First-principles data

Formula, Symmetry, Theory, Remark, Enthalpy of mixing ΔH_mix with respect to pure Im-3m tungsten and Im-3m tantalum [meV per atom]
Ta5W3, Im-3m, r²SCAN, doubtful, -67.40